Computed values

At the r2SCAN level, rock-salt ScSe(001) (21.6 Å thick film) (remark: doubtful: it includes the strain energy of another functional's geometry) shows a surface energy of 0.3 J/m2.